DFT results

crystal & case & functional & remark & mean initial-state In 1s BE shift of the 3 atoms with 4 O nearest neighbors (vs. the overall In mean) [eV] & mean initial-state In 1s BE shift of the 9 atoms with 5 O nearest neighbors (vs. the overall In mean) [eV] & mean initial-state In 1s BE shift of the 16 atoms with 6 O nearest neighbors (vs. the overall In mean) [eV] \\
\hline
non-crystalline In–Ga–Zn oxide with [In]:[Ga]:[Zn] = 2:1:2 & 28 In atoms, pristine, quenched model 7 & r2SCAN & not checked against measurements; a learned potential made the glass & 0.18 & 0.04 & -0.06 \\